First-principles data

| formula | space group | system | theory | remark | result | experiment |
|---|---|---|---|---|---|---|
| FeCoAs | F-43m | - | r²SCAN | - | net magnetic moment μ 1.33 μB/atom | - |
| GdCo3B2 | P6/mmm | - | r²SCAN | the magnetic order is undecided | net magnetic moment μ 0.00 μB/atom | saturation moment per atom = 1.15 μB |
| Sr2ZrTi2O8 | C2 | - | r²SCAN | - | V/N 12.6 Å3/atom | - |
| Ag2PbO2 (silver plumbite) | C2/c | - | r²SCAN | - | net magnetic moment μ 0.00 μB/atom | - |
| Y2Co2O7 | Fd-3m | (100) face | r²SCAN | - | surface formation energy 1.90 J m⁻² | - |
| TlScSe2 | R-3m | - | a fit to the RPA's screening (on r2SCAN's bands) | - | screening parameter 1.23 Å⁻¹ | - |
| AuHg2 | P63/mmc | - | r2SCAN+rVV10 | - | crystal density 15.78 g/cm^3; energy relative to competing phases 98 meV/atom; cohesive energy 1.68 eV atom⁻¹; DOS at the Fermi level 0.29 per eV per atom | - |
| η2-CuAl | C2/m | elements: metals | r²SCAN | - | formation energy E_f of the most favorable swap defect between two different elements 0.70 eV | - |
| CaTh3CN3 | Pm-3m | - | HSEsol | - | calculated electronic band gap 0.00 eV | - |
| Hf3Zr3Os4Cd3 | I4mm | - | r²SCAN | - | net magnetic moment μ 0.00 μB/atom | - |
| LaAg2AlS4 | I222 | - | r²SCAN | - | V/N 21.6 Å3/atom | - |
| CdIn2Zr2S8 | Imm2 | (001) surface | r2SCAN+rVV10 | - | surface formation energy 0.42 J m⁻² | - |